| Crystal | Symmetry | System | Functional | Remark | Result | experiment |
|---|---|---|---|---|---|---|
| Cs$_{16}$SF$_{15}$ | #225 | - | DFT-r2SCAN | - | mean atomic volume 25.1 Å³/atom | - |
| calcium mercury zinc sulfide Ca$_{2}$HgZnS$_{4}$ | #121 | - | DFT-r2SCAN | - | electron DOS mass 0.26 m0; DOS effective mass m$_{d}$* for holes 4.27 m0; closest approach in energy of the next band to the lowest conduction band in the vicinity of the CBM 1.67 eV; electron effective mass in the lightest direction 0.24 m0; electron effective mass in the heaviest direction 0.35 m0; magnitude of the exchange splitting of the conduction band edge 0.00 eV | - |
| monoclinic ordered In0.5Ga0.5AlO3 | Cm | - | DFT-r2SCAN | - | shear elastic modulus 79 GPa; Young's modulus (Y) 206 GPa | - |
| Bi$_{4}$Se$_{3}$S$_{3}$ | #26 | (010) surface plane | the study of adsorption in HSE06+D4 (starting from r2SCAN+rVV10's structures) | at this coverage | H* adsorption energy ΔE$_{ads}$ (hybrid DFT, HSE06+D4) 0.64 eV | - |
| Sb$_{2}$SiTe$_{4}$ | #160 | - | r2SCAN+rVV10 | - | E$_{form}$ -0.02 eV/atom | - |
| C49-titanium disilicide | - | (150) surface plane | r2SCAN+rVV10 | - | work function 4.51 eV | TiSi2 (Fddd): work function = 4 eV (approximate mid-value of reported values) |
| dysprosium oxide | #206 | Cl at the O position (ClO) | the study of a defect in HSE06 (with r2SCAN's lattice and size correction) | 4f levels left out | HSE06 donor charge transition level below the conduction band minimum 0.69 eV; acceptor transition level of the defect above the valence band maximum (HSE06) 5.46 eV; HSE06 depth of the defect's deepest level from the nearer band edge 0.69 eV | - |
| Dy3Ni4Si4 | Immm | - | DFT-r2SCAN | - | B$_{0}$ 130 GPa | - |
| dysprosium bismuth selenide DyBiSe$_{3}$ | #62 | - | DFT-HSE06 | 4f levels left out | computed minimum direct band gap 1.80 eV | - |
| Mn$_{2}$O$_{5}$P | #15 | - | r2SCAN+U | - | E$_{form}$ -2.30 eV/atom | - |
| Mn7F16 | C2/m | - | r2SCAN+U | - | magnetic moment 1.00 Bohr magnetons per atom | - |
| cesium bismuth antimonide Cs$_{2}$BiSb$_{2}$ | #69 | - | DFT-HSE06 | - | computed E$_{gap}$ 0.44 eV | - |